DFT results

Q: What does r2SCAN+rVV10 give for the etch step (*NH)(*O)2SiF + HF(g) + HF(g) → (*NH)(*O)SiF2 + *OH + HF(g) (HF breaking the Si-O back bond, with a second HF as the proton's relay; NH in place of one of the site's O neighbours) on α-cristobalite SiO2(101) with 4.9 single silanols per nm² (1.63 nm² cell) (remark: so low a frequency is only rough)?
A: The lower bound for the imaginary wavenumber at the transition state is 137 1/cm.